{"formula": "orthorhombic MgCdZn₂S₄", "sg": "Amm2, No. 38", "case": "+1.2% equibiaxial strain in (010)", "xc": "GGA-PBEsol", "hole mass (harmonic mean over directions) [m_e]": 0.429, "energy relative to the unstrained cell [meV/atom]": 2.074, "mean in-plane stress, positive in tension [GPa]": 1.408}
{"formula": "hexagonal KCoNiIn₉", "sg": "P6̄m2, No. 187", "case": "+2.4% equibiaxial strain in (101̄0)", "xc": "GGA-PBE", "remark": "doubtful: the k-mesh, or the interpolation on it, may be too coarse", "density of states within about 0.4 eV of the Fermi level [states/eV per atom]": 0.349}
{"formula": "trigonal NbTa₂", "sg": "P3̄m1, No. 164", "xc": "GGA-PBEsol", "lowest optical phonon at the zone centre (negative if imaginary) [cm⁻¹]": -67.60}
{"formula": "orthorhombic Be₃NBi", "sg": "Pmmm, No. 47", "xc": "GGA-PBE", "computed band gap [eV]": 0.00}